Relaxed structures from a DFT study of Sn on Mg's site in MgZnO2 (Pmc21)

They can include metastable forms and reference structures, such as a clean host or a free molecule. Learned potentials proposed many of the starting structures, and made any amorphous part.

A periodic cell (Mg15O32SnZn16, charge +2), relaxed in r2SCAN:
64
Lattice="-6.5291 5.614 5.1527 -6.5291 5.614 -5.1527 -6.5291 -5.614 5.1527" pbc="T T T"
Mg -6.526 4.603 -2.502
O -8.177 3.741 -1.992
O -4.875 3.741 -1.992
O -9.806 6.526 -1.972
Mg -9.728 0.949 -0.011
Mg -3.324 0.949 -0.01
Mg -6.526 0.977 0.006
Zn -8.16 3.747 -0.007
Zn -4.892 3.747 -0.007
Zn -11.408 3.846 -0.028
Mg -13.056 6.567 0.014
Mg -9.793 6.561 0.003
Zn -11.336 9.29 -0.026
Sn -13.055 0.939 0.054
O -11.412 1.872 0.595
O -8.153 1.88 0.604
O -4.9 1.88 0.604
O -13.055 4.679 0.614
O -9.784 4.695 0.611
O -6.526 4.732 0.552
O -11.421 7.46 0.603
O -13.056 10.281 0.622
Mg -6.526 4.615 2.506
Mg -9.787 -0.957 2.576
Mg -3.266 -0.957 2.575
Mg -6.525 -0.947 2.565
Zn -8.136 1.867 2.587
Zn -4.916 1.867 2.587
Mg -13.055 4.667 2.59
Mg -9.78 4.662 2.578
Zn -14.684 7.47 2.59
Zn -11.425 7.469 2.591
Zn -14.738 1.895 2.685
Zn -11.372 1.894 2.686
O -13.055 0.92 3.056
O -8.147 -1.873 3.162
O -4.904 -1.873 3.162
O -9.775 0.912 3.181
O -6.526 0.907 3.2
O -14.694 3.767 3.163
O -11.416 3.767 3.162
O -8.144 3.765 3.167
O -4.908 3.765 3.168
O -16.339 6.529 3.185
O -13.055 6.532 3.189
O -9.771 6.529 3.187
Zn -8.174 -1.767 5.124
Mg -13.055 0.97 5.077
Zn -8.245 3.677 5.125
Mg -9.789 0.947 5.156
Zn -14.676 3.771 5.155
Zn -11.434 3.771 5.155
O -8.168 -3.741 5.748
O -14.675 1.863 5.704
O -11.436 1.863 5.704
O -9.797 -0.919 5.764
O -8.161 1.847 5.755
O -16.326 4.71 5.758
O -13.055 4.716 5.752
O -9.784 4.71 5.757
Mg -9.801 -0.952 7.731
Zn -14.758 1.905 7.662
Zn -11.355 1.904 7.662
O -13.054 0.913 8.367

A periodic cell (Mg15O32SnZn16), relaxed in r2SCAN with forces of up to 0.17 eV/Å left:
64
Lattice="-6.5291 5.614 5.1527 -6.5291 5.614 -5.1527 -6.5291 -5.614 5.1527" pbc="T T T"
Mg -6.525 4.662 -2.37
O -8.203 3.73 -2.003
O -4.849 3.729 -2.001
O -9.816 6.512 -1.983
Mg -9.788 0.966 0.012
Mg -6.525 0.964 -0.003
Mg -3.264 0.966 0.012
Zn -8.216 3.707 -0.032
Zn -4.839 3.707 -0.03
Zn -11.416 3.764 0.01
Mg -9.825 6.559 -0.029
Zn -11.426 9.348 0.011
O -6.528 4.58 0.427
O -8.16 1.846 0.593
O -4.891 1.846 0.594
O -13.056 4.701 0.587
O -9.789 4.705 0.616
O -11.437 7.467 0.578
O -11.376 1.905 0.728
O -13.055 10.235 0.79
Mg -6.525 4.575 2.398
Mg -9.781 -0.958 2.551
Mg -6.526 -0.966 2.583
Mg -3.272 -0.957 2.551
Zn -8.156 1.864 2.575
Zn -4.896 1.864 2.577
Mg -13.054 4.676 2.558
Mg -9.768 4.675 2.587
Zn -14.689 7.474 2.565
Zn -11.423 7.473 2.564
Zn -14.679 1.878 2.736
Zn -11.432 1.874 2.735
O -14.694 3.803 3.148
O -11.416 3.8 3.148
O -8.161 -1.875 3.17
O -4.891 -1.874 3.171
O -9.763 0.898 3.169
O -6.526 0.909 3.172
O -8.131 3.754 3.164
O -4.92 3.754 3.166
O -13.056 6.54 3.179
O -16.34 6.553 3.19
O -9.773 6.551 3.191
O -13.057 0.937 3.31
Sn -6.526 -4.686 5
Mg -9.756 0.944 5.123
Mg -6.526 0.953 5.136
Zn -14.688 3.807 5.125
Zn -11.417 3.806 5.126
Zn -8.167 -1.851 5.162
Zn -8.152 3.732 5.161
Mg -13.055 0.963 5.356
O -14.777 1.93 5.618
O -11.333 1.929 5.62
O -8.144 1.853 5.731
O -16.339 4.715 5.739
O -9.766 4.715 5.739
O -9.793 -0.91 5.769
O -13.053 4.714 5.768
O -8.203 -3.71 5.881
O -13.058 0.907 7.516
Zn -14.742 1.902 7.607
Zn -11.374 1.903 7.608
Mg -9.814 -0.937 7.74

A periodic cell (Mg15O32SnZn16, charge +1, atomic moments summing to 0.7 μB), relaxed in r2SCAN with forces of up to 0.17 eV/Å left:
64
Lattice="-6.5291 5.614 5.1527 -6.5291 5.614 -5.1527 -6.5291 -5.614 5.1527" pbc="T T T"
Mg -6.526 4.622 -2.496
O -8.179 3.741 -1.999
O -4.873 3.741 -1.999
O -9.802 6.522 -1.979
Mg -9.733 0.95 -0.021
Mg -3.319 0.95 -0.02
Mg -6.526 0.967 -0.011
Zn -8.171 3.74 -0.016
Zn -4.881 3.74 -0.016
Zn -11.409 3.827 -0.03
Mg -9.792 6.565 -0.012
Zn -11.36 9.312 -0.029
O -6.526 4.704 0.539
O -11.36 1.906 0.615
O -8.146 1.871 0.588
O -4.907 1.871 0.588
O -13.055 4.702 0.596
O -9.78 4.708 0.602
O -11.416 7.462 0.583
O -13.055 10.226 0.648
Mg -6.526 4.597 2.491
Mg -9.789 -0.955 2.562
Mg -3.264 -0.955 2.561
Mg -6.526 -0.949 2.561
Zn -8.148 1.859 2.571
Zn -4.904 1.859 2.572
Mg -13.055 4.667 2.568
Mg -9.784 4.66 2.568
Zn -14.683 7.474 2.569
Zn -11.427 7.474 2.57
Zn -14.716 1.886 2.66
Zn -11.394 1.886 2.66
O -8.154 -1.865 3.148
O -4.898 -1.865 3.148
O -13.055 0.917 3.131
O -9.779 0.908 3.174
O -6.526 0.911 3.183
O -14.689 3.771 3.154
O -11.42 3.771 3.154
O -8.151 3.754 3.152
O -4.901 3.753 3.151
O -16.327 6.529 3.171
O -13.055 6.532 3.173
O -9.782 6.53 3.172
Sn -6.525 -4.667 5.145
Zn -8.172 -1.787 5.123
Mg -13.055 0.965 5.125
Mg -9.79 0.951 5.141
Mg -6.526 0.965 5.148
Zn -8.222 3.699 5.124
Zn -14.676 3.77 5.141
Zn -11.435 3.77 5.141
O -8.165 1.848 5.735
O -14.688 1.873 5.693
O -11.423 1.872 5.693
O -16.319 4.708 5.745
O -13.056 4.714 5.749
O -9.791 4.708 5.745
O -8.222 -3.708 5.767
O -9.801 -0.907 5.754
Mg -9.797 -0.954 7.72
Zn -14.747 1.899 7.66
Zn -11.363 1.9 7.66
O -13.055 0.904 8.229

A periodic cell (Mg39O80SnZn40, charge +2), relaxed in r2SCAN:
160
Lattice="13.0582 0 0 6.5291 5.614 -10.3053 6.5291 11.228 5.1527" pbc="T T T"
Mg 9.802 4.643 -7.718
Mg 16.316 4.642 -7.719
Mg 13.058 4.653 -7.731
Zn 11.449 7.5 -7.715
Zn 14.669 7.496 -7.713
Mg 9.811 10.292 -7.719
Mg 13.057 10.283 -7.729
Mg 16.302 10.292 -7.72
Mg 19.585 10.294 -7.707
Mg 6.53 4.596 -7.635
Zn 8.215 7.506 -7.59
Zn 17.903 7.507 -7.589
O 6.53 6.528 -7.222
O 17.947 9.382 -7.154
O 21.224 9.382 -7.155
O 9.812 6.519 -7.127
O 13.058 6.522 -7.122
O 16.307 6.518 -7.126
O 11.429 9.373 -7.136
O 14.685 9.371 -7.137
O 13.054 12.157 -7.118
O 16.308 12.159 -7.12
O 19.584 12.161 -7.131
O 22.858 12.159 -7.12
Zn 11.437 3.745 -5.172
Zn 14.685 3.744 -5.172
Mg 6.529 6.556 -5.179
Mg 13.058 6.567 -5.15
Mg 19.587 12.193 -5.157
Zn 14.791 14.894 -5.177
Zn 24.383 14.892 -5.176
Zn 17.969 14.972 -5.15
Zn 21.203 14.972 -5.152
Zn 4.879 3.724 -5.14
Zn 8.182 3.723 -5.139
Mg 9.813 6.556 -5.14
Mg 16.304 6.556 -5.14
Zn 8.164 9.364 -5.141
Zn 11.429 9.352 -5.143
Zn 14.682 9.353 -5.144
Zn 17.945 9.364 -5.141
Mg 13.058 12.165 -5.149
Mg 16.326 12.17 -5.149
Mg 22.847 12.169 -5.148
O 6.531 4.686 -4.595
O 13.06 4.687 -4.551
O 8.158 7.46 -4.613
O 11.431 7.468 -4.56
O 14.686 7.469 -4.561
O 17.959 7.46 -4.612
O 9.793 10.302 -4.555
O 16.318 10.303 -4.555
O 19.585 10.31 -4.58
O 11.43 13.074 -4.553
O 14.686 13.076 -4.554
O 17.949 13.096 -4.576
O 21.225 13.096 -4.576
O 9.808 4.682 -4.549
O 16.311 4.682 -4.548
O 13.056 10.305 -4.541
O 13.058 15.9 -4.518
O 16.312 15.939 -4.54
O 19.587 15.938 -4.547
O 22.862 15.938 -4.541
Zn 4.91 1.868 -2.58
Zn 8.146 1.867 -2.58
Zn 11.339 1.91 -2.641
Zn 14.775 1.912 -2.642
Mg 6.528 4.651 -2.606
Mg 9.789 4.663 -2.581
Mg 13.058 4.667 -2.59
Mg 16.326 4.664 -2.58
Zn 8.158 7.474 -2.605
Zn 11.428 7.486 -2.571
Zn 14.683 7.485 -2.572
Zn 17.956 7.475 -2.604
Mg 9.797 10.255 -2.583
Mg 13.059 10.26 -2.568
Mg 16.32 10.255 -2.583
Mg 19.587 10.262 -2.607
Zn 11.425 13.064 -2.56
Zn 14.695 13.065 -2.56
Zn 17.955 13.085 -2.592
Zn 21.223 13.085 -2.592
O 4.895 3.749 -1.998
O 8.163 3.748 -1.999
O 11.433 3.739 -1.973
O 14.682 3.74 -1.972
O 6.528 6.521 -2.003
O 9.789 6.527 -1.984
O 13.056 6.519 -1.962
O 16.325 6.528 -1.984
O 8.156 9.353 -2.016
O 11.426 9.361 -1.982
O 14.691 9.36 -1.982
O 17.961 9.354 -2.015
O 9.787 12.129 -1.984
O 13.06 12.136 -1.965
O 16.332 12.13 -1.985
O 19.589 12.134 -2.009
O 11.411 14.957 -1.986
O 14.707 14.958 -1.985
O 17.96 14.967 -1.998
O 21.215 14.968 -1.998
Mg 19.59 12.178 -0.054
Mg 3.333 0.944 -0.006
Mg 9.726 0.943 -0.004
Mg 6.53 0.967 0.008
Zn 4.92 3.761 -0.008
Zn 8.14 3.76 -0.009
Zn 11.4 3.871 -0.013
Zn 14.717 3.871 -0.011
Mg 6.53 6.584 -0.025
Mg 9.783 6.597 -0.009
Mg 13.059 6.594 0.008
Mg 16.335 6.597 -0.01
Zn 8.168 9.362 -0.033
Zn 11.433 9.357 0.004
Zn 14.694 9.357 0.004
Zn 17.954 9.362 -0.032
Mg 9.797 12.167 -0.02
Mg 13.06 12.169 0.007
Mg 16.325 12.168 -0.022
Sn 13.058 0.946 0.06
O 1.644 1.877 0.602
O 4.902 1.882 0.597
O 8.157 1.882 0.598
O 11.415 1.877 0.603
O 3.285 4.712 0.608
O 6.53 4.718 0.602
O 9.774 4.712 0.607
O 13.058 4.69 0.616
O 8.152 7.491 0.585
O 11.421 7.473 0.596
O 14.697 7.473 0.596
O 17.965 7.491 0.585
O 9.789 10.306 0.596
O 13.062 10.302 0.616
O 16.334 10.308 0.598
O 19.59 10.325 0.579
O 11.42 13.073 0.591
O 14.701 13.072 0.591
O 17.968 13.076 0.575
O 21.211 13.076 0.574
Mg 6.529 10.22 2.515
Zn 4.897 7.479 2.567
Zn 8.151 7.479 2.566
Zn 11.415 7.494 2.585
Zn 14.693 7.494 2.585
Mg 9.795 10.27 2.557
Mg 13.058 10.27 2.585
Mg 16.321 10.27 2.558
O 8.152 9.385 3.174
O 11.416 9.38 3.172
O 14.699 9.38 3.171
O 17.964 9.384 3.175
O 9.781 12.144 3.193
O 13.057 12.147 3.191
O 16.333 12.144 3.194
O 19.588 12.141 3.226

A periodic cell (Mg39O80SnZn40), relaxed in r2SCAN with forces of up to 0.21 eV/Å left:
160
Lattice="13.0582 0 0 6.5291 5.614 -10.3053 6.5291 11.228 5.1527" pbc="T T T"
Mg 9.785 4.668 -7.716
Mg 13.059 4.676 -7.736
Mg 16.33 4.667 -7.715
Zn 11.422 7.486 -7.7
Zn 14.686 7.486 -7.699
Mg 9.787 10.282 -7.682
Mg 13.057 10.278 -7.716
Mg 16.327 10.281 -7.68
Mg 19.587 10.293 -7.681
Mg 6.529 4.651 -7.579
Zn 8.165 7.505 -7.573
Zn 17.948 7.504 -7.573
O 9.804 6.529 -7.076
O 13.055 6.539 -7.104
O 16.307 6.529 -7.078
O 11.426 9.372 -7.126
O 14.686 9.372 -7.126
O 17.962 9.398 -7.07
O 21.211 9.399 -7.068
O 13.059 12.15 -7.114
O 16.327 12.158 -7.091
O 19.588 12.165 -7.08
O 22.85 12.159 -7.092
O 6.527 6.536 -7.042
Zn 11.417 3.79 -5.184
Zn 14.696 3.788 -5.184
Zn 4.882 3.737 -5.101
Zn 8.177 3.736 -5.1
Mg 6.529 6.569 -5.071
Mg 9.801 6.579 -5.107
Mg 13.056 6.574 -5.133
Mg 16.312 6.579 -5.109
Zn 8.144 9.385 -5.07
Zn 11.428 9.36 -5.138
Zn 14.681 9.361 -5.138
Zn 17.971 9.385 -5.074
Mg 13.059 12.186 -5.143
Mg 16.331 12.195 -5.113
Mg 19.588 12.198 -5.1
Mg 22.847 12.195 -5.114
Zn 14.696 14.965 -5.141
Zn 17.953 14.971 -5.119
Zn 21.228 14.971 -5.118
Zn 24.478 14.966 -5.143
O 11.433 13.097 -4.554
O 14.686 13.096 -4.554
O 19.59 15.938 -4.551
O 6.53 4.687 -4.517
O 9.791 4.715 -4.51
O 13.058 4.704 -4.533
O 16.324 4.714 -4.512
O 8.168 7.483 -4.536
O 11.434 7.484 -4.532
O 14.68 7.484 -4.534
O 17.947 7.483 -4.539
O 9.808 10.318 -4.542
O 13.056 10.319 -4.532
O 16.306 10.316 -4.544
O 19.586 10.339 -4.46
O 17.957 13.1 -4.516
O 21.221 13.099 -4.517
O 16.308 15.939 -4.537
O 22.869 15.94 -4.536
O 13.058 15.87 -4.396
Zn 11.374 1.895 -2.69
Zn 14.74 1.893 -2.693
Zn 4.895 1.868 -2.552
Zn 8.161 1.868 -2.552
Mg 13.057 4.636 -2.564
Zn 17.941 7.469 -2.55
Mg 9.817 10.266 -2.58
Mg 13.058 10.277 -2.561
Mg 16.299 10.266 -2.581
Zn 11.44 13.107 -2.564
Zn 14.684 13.108 -2.564
Mg 6.528 4.65 -2.543
Mg 9.798 4.655 -2.546
Mg 16.316 4.655 -2.547
Zn 8.175 7.468 -2.546
Zn 11.438 7.478 -2.543
Zn 14.678 7.479 -2.546
Mg 19.586 10.291 -2.467
Zn 17.974 13.093 -2.502
Zn 21.204 13.088 -2.503
O 11.424 3.732 -1.957
O 14.69 3.731 -1.958
O 4.891 3.753 -1.961
O 8.165 3.752 -1.96
O 6.528 6.528 -1.956
O 8.193 9.354 -2.012
O 11.437 9.361 -1.964
O 14.678 9.361 -1.964
O 17.922 9.354 -2.012
O 9.818 12.133 -1.997
O 13.061 12.146 -1.951
O 16.303 12.134 -1.997
O 17.955 15.009 -2.011
O 21.219 15.005 -2.012
O 9.806 6.522 -1.938
O 13.059 6.506 -1.942
O 16.309 6.523 -1.941
O 19.587 12.161 -1.864
O 11.407 14.975 -1.935
O 14.709 14.975 -1.935
Sn 13.058 0.953 -0.181
Mg 3.281 0.967 0.025
Mg 6.529 0.968 0.018
Mg 9.776 0.968 0.027
Zn 4.896 3.753 0.028
Zn 8.164 3.752 0.029
Zn 11.42 3.77 0.026
Zn 14.694 3.77 0.024
Mg 6.529 6.577 0.021
Mg 9.806 6.562 0.033
Mg 13.059 6.566 0.029
Mg 16.312 6.562 0.031
Zn 8.214 9.322 -0.034
Zn 17.902 9.324 -0.033
Zn 11.435 9.356 0.025
Zn 14.68 9.354 0.026
Mg 9.834 12.169 -0.035
Mg 13.059 12.179 0.022
Mg 16.283 12.17 -0.035
Mg 19.587 12.185 0.194
O 19.587 10.185 0.44
O 17.86 13.148 0.473
O 21.314 13.146 0.471
O 4.902 1.87 0.614
O 8.156 1.87 0.615
O 3.26 4.696 0.644
O 6.529 4.703 0.618
O 9.797 4.697 0.646
O 13.057 4.694 0.646
O 8.175 7.457 0.609
O 11.433 7.474 0.617
O 14.685 7.473 0.618
O 17.942 7.457 0.609
O 9.801 10.311 0.62
O 13.058 10.31 0.637
O 16.313 10.312 0.62
O 11.437 13.08 0.615
O 14.681 13.079 0.616
O 1.682 1.9 0.741
O 11.377 1.899 0.74
Mg 6.529 10.197 2.408
O 19.586 12.136 2.354
Zn 4.892 7.485 2.598
Zn 8.17 7.483 2.599
Zn 11.428 7.496 2.609
Zn 14.69 7.497 2.609
Mg 9.78 10.288 2.595
Mg 13.058 10.276 2.613
Mg 16.336 10.289 2.595
O 8.139 9.378 3.175
O 11.413 9.381 3.19
O 14.703 9.382 3.191
O 17.977 9.379 3.174
O 9.779 12.164 3.208
O 13.057 12.152 3.204
O 16.336 12.164 3.21

A periodic cell (Mg39O80SnZn40, charge +1, atomic moments summing to 0.7 μB), relaxed in r2SCAN:
160
Lattice="13.0582 0 0 6.5291 5.614 -10.3053 6.5291 11.228 5.1527" pbc="T T T"
Mg 9.799 4.647 -7.719
Mg 16.32 4.648 -7.721
Mg 13.058 4.656 -7.734
Zn 11.437 7.491 -7.72
Zn 14.679 7.488 -7.717
Mg 9.801 10.282 -7.724
Mg 13.057 10.275 -7.732
Mg 16.313 10.281 -7.724
Mg 19.586 10.288 -7.714
Mg 6.531 4.614 -7.633
Zn 8.199 7.496 -7.614
Zn 17.925 7.496 -7.615
O 6.531 6.524 -7.145
O 9.812 6.518 -7.112
O 13.057 6.524 -7.124
O 16.309 6.519 -7.114
O 11.426 9.37 -7.14
O 14.687 9.368 -7.14
O 17.952 9.38 -7.138
O 21.22 9.38 -7.139
O 13.054 12.147 -7.123
O 16.314 12.15 -7.123
O 19.583 12.156 -7.126
O 22.852 12.151 -7.122
Zn 11.431 3.753 -5.17
Zn 14.69 3.753 -5.171
Mg 13.057 6.568 -5.153
Mg 13.058 12.169 -5.152
Mg 16.327 12.169 -5.151
Mg 19.586 12.187 -5.152
Mg 22.846 12.169 -5.15
Zn 14.754 14.914 -5.162
Zn 24.422 14.913 -5.164
Zn 4.882 3.73 -5.129
Zn 8.177 3.729 -5.127
Mg 6.529 6.558 -5.144
Mg 9.807 6.56 -5.136
Mg 16.309 6.561 -5.137
Zn 8.158 9.361 -5.139
Zn 11.426 9.354 -5.147
Zn 14.682 9.354 -5.148
Zn 17.949 9.361 -5.139
Zn 17.962 14.967 -5.149
Zn 21.21 14.967 -5.15
O 6.53 4.683 -4.564
O 13.06 4.693 -4.553
O 8.162 7.465 -4.586
O 11.431 7.472 -4.56
O 14.685 7.472 -4.561
O 17.954 7.465 -4.586
O 9.793 10.301 -4.554
O 16.317 10.302 -4.554
O 19.584 10.31 -4.56
O 11.425 13.069 -4.558
O 14.692 13.069 -4.558
O 17.951 13.089 -4.57
O 21.222 13.09 -4.57
O 19.587 15.928 -4.551
O 9.804 4.689 -4.541
O 16.315 4.69 -4.54
O 13.055 10.305 -4.544
O 13.058 15.841 -4.49
O 16.319 15.929 -4.542
O 22.856 15.928 -4.544
Zn 4.906 1.867 -2.574
Zn 8.153 1.866 -2.573
Zn 11.356 1.902 -2.645
Zn 14.754 1.903 -2.644
Mg 6.528 4.65 -2.584
Mg 9.79 4.664 -2.574
Mg 13.058 4.664 -2.588
Mg 16.325 4.664 -2.573
Zn 8.159 7.478 -2.588
Zn 11.427 7.487 -2.573
Zn 14.681 7.486 -2.573
Zn 17.952 7.478 -2.589
Mg 9.799 10.261 -2.584
Mg 13.059 10.266 -2.572
Mg 16.318 10.26 -2.584
Mg 19.587 10.267 -2.589
Zn 11.43 13.078 -2.566
Zn 14.695 13.078 -2.566
Zn 17.957 13.088 -2.582
Zn 21.225 13.089 -2.581
O 4.894 3.748 -1.99
O 8.164 3.749 -1.991
O 11.428 3.746 -1.985
O 14.686 3.746 -1.984
O 6.527 6.524 -1.991
O 9.791 6.531 -1.977
O 13.055 6.523 -1.966
O 16.32 6.532 -1.977
O 8.162 9.359 -2.011
O 11.427 9.364 -1.983
O 14.689 9.363 -1.984
O 17.955 9.358 -2.012
O 9.794 12.132 -1.985
O 13.062 12.138 -1.966
O 16.328 12.132 -1.986
O 19.591 12.139 -1.994
O 11.411 14.961 -1.97
O 14.707 14.961 -1.969
O 17.96 14.973 -1.999
O 21.217 14.974 -2
Mg 3.326 0.943 -0.005
Mg 9.734 0.943 -0.003
Mg 6.53 0.957 0.004
Sn 13.06 0.955 0.006
Zn 4.908 3.753 0
Zn 8.154 3.753 0
Zn 11.41 3.835 -0.012
Zn 14.711 3.833 -0.009
Mg 6.529 6.578 -0.015
Mg 9.787 6.592 -0.004
Mg 13.059 6.59 0.004
Mg 16.33 6.592 -0.004
Zn 8.172 9.361 -0.029
Zn 11.432 9.36 0.004
Zn 14.694 9.359 0.004
Zn 17.951 9.361 -0.029
Mg 9.802 12.172 -0.021
Mg 13.061 12.175 0.005
Mg 16.319 12.172 -0.022
Mg 19.589 12.184 -0.031
O 1.707 1.909 0.638
O 4.911 1.873 0.595
O 8.149 1.873 0.596
O 11.356 1.909 0.636
O 3.281 4.717 0.606
O 6.531 4.71 0.6
O 9.781 4.717 0.605
O 13.06 4.704 0.611
O 8.154 7.488 0.584
O 11.423 7.478 0.593
O 14.694 7.478 0.594
O 17.962 7.488 0.584
O 9.792 10.309 0.598
O 13.062 10.306 0.612
O 16.331 10.31 0.599
O 19.59 10.311 0.56
O 11.424 13.075 0.594
O 14.697 13.074 0.595
O 17.954 13.088 0.556
O 21.225 13.088 0.556
Mg 6.528 10.212 2.503
Zn 4.893 7.473 2.569
Zn 8.155 7.473 2.569
Zn 11.417 7.489 2.583
Zn 14.689 7.489 2.584
Mg 9.792 10.27 2.564
Mg 13.058 10.269 2.582
Mg 16.323 10.269 2.565
O 19.585 12.137 3.085
O 8.154 9.37 3.169
O 11.418 9.374 3.169
O 14.696 9.374 3.168
O 17.961 9.37 3.168
O 9.785 12.144 3.185
O 13.058 12.143 3.187
O 16.328 12.143 3.187

A periodic cell (Mg15O32SnZn16, charge +2), relaxed in HSE06:
64
Lattice="-6.5291 5.614 5.1527 -6.5291 5.614 -5.1527 -6.5291 -5.614 5.1527" pbc="T T T"
Mg -6.526 4.612 -2.498
O -8.174 3.742 -1.99
O -4.879 3.743 -1.991
O -9.802 6.532 -1.973
Sn -13.055 0.939 0.043
Mg -9.724 0.943 -0.013
Mg -3.328 0.943 -0.012
Mg -6.526 0.971 0.004
Zn -8.161 3.743 -0.007
Zn -4.892 3.743 -0.007
Zn -11.406 3.848 -0.029
Mg -13.055 6.568 0.012
Mg -9.791 6.558 0.003
Zn -11.335 9.287 -0.027
O -11.419 1.863 0.588
O -8.153 1.878 0.602
O -4.899 1.878 0.602
O -13.055 4.676 0.609
O -9.784 4.692 0.608
O -6.526 4.721 0.56
O -11.419 7.462 0.602
O -13.055 10.297 0.62
Mg -6.526 4.611 2.514
Mg -9.79 -0.952 2.575
Mg -3.262 -0.952 2.575
Mg -6.526 -0.942 2.566
Zn -8.139 1.866 2.583
Zn -4.913 1.866 2.583
Mg -13.055 4.669 2.589
Mg -9.782 4.665 2.577
Zn -14.682 7.473 2.588
Zn -11.429 7.473 2.588
Zn -14.734 1.896 2.688
Zn -11.376 1.896 2.688
O -13.055 0.925 3.072
O -8.151 -1.871 3.164
O -4.902 -1.871 3.164
O -9.779 0.919 3.18
O -6.526 0.915 3.197
O -14.694 3.764 3.165
O -11.416 3.764 3.165
O -8.147 3.762 3.171
O -4.905 3.762 3.171
O -16.338 6.536 3.182
O -13.055 6.536 3.185
O -9.772 6.536 3.182
Zn -8.175 -1.766 5.124
Mg -13.055 0.963 5.092
Zn -8.246 3.673 5.125
Mg -9.79 0.944 5.156
Zn -14.674 3.77 5.155
Zn -11.437 3.77 5.155
O -8.162 -3.751 5.741
O -14.675 1.865 5.709
O -11.435 1.865 5.709
O -9.797 -0.923 5.761
O -8.162 1.848 5.754
O -16.326 4.703 5.754
O -13.055 4.709 5.753
O -9.784 4.703 5.754
Mg -9.799 -0.95 7.73
Zn -14.76 1.912 7.662
Zn -11.35 1.911 7.662
O -13.055 0.914 8.374

A periodic cell (Mg15O32SnZn16, charge +1, net moment 1 μB), relaxed in HSE06:
64
Lattice="-6.5291 5.614 5.1527 -6.5291 5.614 -5.1527 -6.5291 -5.614 5.1527" pbc="T T T"
Mg -6.526 4.626 -2.499
O -8.176 3.741 -1.992
O -4.876 3.741 -1.992
O -9.799 6.528 -1.98
Mg -9.738 0.948 -0.021
Mg -3.313 0.948 -0.021
Mg -6.526 0.966 -0.012
Zn -8.172 3.735 -0.012
Zn -4.88 3.735 -0.012
Zn -11.409 3.82 -0.028
Mg -9.791 6.563 -0.012
Zn -11.367 9.311 -0.026
O -6.526 4.695 0.541
O -11.366 1.902 0.613
O -8.147 1.866 0.589
O -4.904 1.866 0.588
O -13.055 4.7 0.589
O -9.782 4.704 0.598
O -11.415 7.462 0.583
O -13.055 10.233 0.644
Mg -6.526 4.6 2.496
Mg -9.795 -0.951 2.56
Mg -3.257 -0.951 2.56
Mg -6.526 -0.95 2.561
Zn -8.15 1.86 2.57
Zn -4.902 1.86 2.57
Mg -13.055 4.667 2.565
Mg -9.784 4.662 2.566
Zn -14.681 7.479 2.567
Zn -11.43 7.479 2.567
Zn -14.712 1.889 2.658
Zn -11.398 1.889 2.658
O -13.055 0.921 3.144
O -8.159 -1.861 3.15
O -4.893 -1.861 3.15
O -9.783 0.914 3.173
O -6.526 0.914 3.178
O -14.69 3.771 3.159
O -11.421 3.771 3.159
O -8.152 3.751 3.154
O -4.9 3.751 3.155
O -16.326 6.535 3.168
O -13.055 6.534 3.169
O -9.785 6.536 3.168
Sn -6.528 -4.673 5.139
Zn -8.172 -1.794 5.124
Mg -9.79 0.949 5.141
Mg -13.055 0.961 5.138
Mg -6.526 0.966 5.146
Zn -8.214 3.697 5.127
Zn -14.676 3.768 5.142
Zn -11.434 3.768 5.142
O -8.166 1.848 5.736
O -14.689 1.874 5.696
O -11.421 1.874 5.696
O -16.321 4.702 5.74
O -13.055 4.71 5.746
O -9.789 4.702 5.74
O -8.215 -3.712 5.766
O -9.8 -0.91 5.75
Mg -9.797 -0.952 7.718
Zn -14.748 1.905 7.66
Zn -11.363 1.905 7.659
O -13.055 0.911 8.223

A periodic cell (Mg15O32SnZn16), relaxed in HSE06 with forces of up to 0.12 eV/Å left:
64
Lattice="-6.5291 5.614 5.1527 -6.5291 5.614 -5.1527 -6.5291 -5.614 5.1527" pbc="T T T"
Mg -6.526 4.658 -2.363
O -8.204 3.727 -1.998
O -4.847 3.727 -1.998
O -9.82 6.514 -1.985
Mg -9.8 0.967 0.011
Mg -6.526 0.965 0.001
Mg -3.253 0.967 0.01
Zn -8.214 3.706 -0.028
Zn -4.837 3.706 -0.028
Zn -11.418 3.761 0.008
Mg -9.832 6.556 -0.029
Zn -11.43 9.343 0.013
O -6.526 4.571 0.427
O -8.168 1.843 0.593
O -4.884 1.843 0.593
O -13.055 4.698 0.587
O -9.794 4.7 0.615
O -11.441 7.467 0.582
O -11.405 1.893 0.73
O -13.055 10.253 0.794
Mg -6.526 4.598 2.406
Mg -9.781 -0.957 2.555
Mg -6.526 -0.969 2.582
Mg -3.271 -0.957 2.555
Zn -8.153 1.866 2.575
Zn -4.9 1.865 2.575
Mg -13.055 4.68 2.56
Mg -9.764 4.678 2.588
Zn -14.69 7.472 2.567
Zn -11.419 7.472 2.567
Zn -14.681 1.879 2.746
Zn -11.429 1.88 2.746
O -14.695 3.806 3.147
O -11.415 3.807 3.147
O -8.16 -1.878 3.171
O -4.892 -1.878 3.171
O -9.761 0.9 3.168
O -6.526 0.907 3.173
O -8.129 3.755 3.168
O -4.923 3.754 3.168
O -13.055 6.544 3.181
O -16.342 6.553 3.188
O -9.767 6.554 3.187
O -13.055 0.936 3.303
Sn -6.526 -4.696 5.005
Mg -9.75 0.942 5.124
Mg -6.526 0.951 5.138
Zn -14.697 3.808 5.124
Zn -11.415 3.808 5.124
Zn -8.163 -1.853 5.16
Zn -8.152 3.73 5.166
Mg -13.055 0.966 5.363
O -14.79 1.934 5.607
O -11.321 1.935 5.608
O -8.14 1.853 5.735
O -16.349 4.717 5.74
O -9.763 4.717 5.74
O -9.786 -0.914 5.767
O -13.056 4.711 5.765
O -8.177 -3.721 5.883
O -13.055 0.917 7.478
Zn -14.73 1.898 7.6
Zn -11.38 1.898 7.6
Mg -9.818 -0.936 7.741
